Calculated properties

| Compound | Symmetry | Case | Functional | Remark | Defect formation energy [eV] |
|---|---|---|---|---|---|
| Mg₂RhAl₄Ge₂ | C2/m, no. 12 | neutral rhodium interstitial, relative to the pure elements, supercell of 36 atoms | PET-OMAD-S (machine-learned potential) | - | -1.5 |
| PdSnS | Pca2₁, no. 29 | neutral tin-on-palladium antisite, relative to the pure elements, supercell of 24 atoms | hybrid DFT (HSE06) | doubtful: it includes the strain energy of another functional's geometry | 2.2 |
| Ti₂MnPt₂PdAl₂ | P-4m2, no. 115 | neutral aluminum-on-titanium antisite, relative to the pure elements, supercell of 32 atoms | DFT (PBEsol) | - | 0.2 |
| Sb₄Te₂S | R-3m, no. 166 | neutral antimony-on-sulfur antisite, relative to the pure elements, supercell of 28 atoms | MS0 | doubtful: it includes the strain energy of another functional's geometry | 0.6 |
| ordered Hg₀.₅Zn₀.₅S₀.₅Se₀.₅ | Pm, no. 6 | neutral sulfur-on-selenium antisite (next to 3 Hg and 1 Zn), relative to the pure elements, supercell of 32 atoms | hybrid DFT (HSE06) | - | -0.1 |
| InGa2Te4 | I-4 | neutral Ga vacancy, 35-atom cell, from the pure elements | PET-OMAD-S (machine-learned potential) | - | -1.4 |
| In₅Al₂As₄Sb₃ | Cm, no. 8 | neutral antimony vacancy (next to 1 Al and 3 In), relative to the pure elements, supercell of 28 atoms | DFT (LDA) | doubtful: it includes the strain energy of another functional's geometry | 2.7 |
| MgScNi₄ | F-43m, no. 216 | neutral magnesium vacancy, relative to the pure elements, supercell of 24 atoms | revTPSS | doubtful: it includes the strain energy of another functional's geometry | 2.4 |
| ZrTa₃C₄ | I4/mmm, no. 139 | neutral carbon vacancy (next to 4 Ta and 2 Zr), relative to the pure elements, supercell of 32 atoms | DFT (r2SCAN) | doubtful | 1.0 |
| NaBa₃Ru₂O₉ | P-3m1, no. 164 | neutral sodium-on-barium antisite (site 1 of 2), relative to the pure elements, supercell of 30 atoms | DFT (r2SCAN) | - | 4.3 |
| SrHfCu4Al2 | P-6m2 | neutral Sr vacancy, 32-atom cell, from the pure elements | hybrid DFT (HSE06) | doubtful: it includes the strain energy of another functional's geometry | 2.5 |
| MgWPd₆ | P4/mmm, no. 123 | neutral magnesium vacancy, relative to the pure elements, supercell of 32 atoms | hybrid DFT (HSE06) | doubtful: it includes the strain energy of another functional's geometry | 3.1 |
| Sr₄TiCoO₈ | Cmmm, no. 65 | neutral oxygen vacancy (next to 1 Co), relative to the pure elements, supercell of 28 atoms | SOGGA | doubtful: it includes the strain energy of another functional's geometry | 2.9 |
| MgHgZn2Te4 | P3m1 | neutral Hg-on-Mg antisite, 32-atom cell, from the pure elements | DFT (LDA) | - | 1.4 |
| ZrRuAl | P31m, no. 157 | neutral zirconium-on-aluminum antisite, relative to the pure elements, supercell of 27 atoms | SCAN | doubtful: it includes the strain energy of another functional's geometry | 1.1 |
| BaSi2-type SrGe₂ | - | neutral germanium vacancy (site 3 of 3), Ge-rich environment, 24 atoms per supercell | hybrid DFT (HSE06) | doubtful: it includes the strain energy of another functional's geometry | 1.3 |
| ordered Sc₀.₅In₀.₅N | C2/c, no. 15 | neutral interstitial lithium atom, relative to the pure elements, supercell of 32 atoms | MACE-MPA-0 (machine-learned potential) | - | 2.3 |
| K₂VFCl₄ | P4/mmm, no. 123 | neutral fluorine vacancy, relative to the pure elements, supercell of 32 atoms | DFT (r2SCAN) | - | 4.8 |
| Y₂ZnAl₃ | Fmmm, no. 69 | neutral yttrium vacancy (next to 8 Al, 2 Y and 4 Zn), relative to the pure elements, supercell of 36 atoms | DFT (PBEsol) | doubtful | 3.2 |
| NaLi2Sb | Fm-3m | neutral Na-on-Li antisite, 32-atom cell, from the pure elements | MACE-MPA-0 (machine-learned potential) | - | 0.5 |
| Sc₂IrO₆ | P4₂/mnm, no. 136 | neutral interstitial fluorine atom, relative to the pure elements, supercell of 36 atoms | hybrid DFT (HSE06) | doubtful: it includes the strain energy of another functional's geometry | 0.0 |
| LiAcSbH | P3m1 | neutral Ac interstitial, 32-atom cell, from the pure elements | DFT (r2SCAN) | - | 6.7 |
| ordered In₀.₈Ga₀.₂N | R3m, no. 160 | neutral nitrogen vacancy (site 1 of 5), relative to the pure elements, supercell of 30 atoms | hybrid DFT (HSE06) | doubtful: it includes the strain energy of another functional's geometry | 1.9 |
| Bi₄Sb₂SeTe₈ | P3m1, no. 156 | neutral antimony interstitial, relative to the pure elements, supercell of 45 atoms | DFT (r2SCAN) | doubtful: it includes the strain energy of another functional's geometry | 2.6 |